alpha-NaFeO2-type SrHfN2 [#166] was studied in r2SCAN, where its volume equals 14 Å3/atom.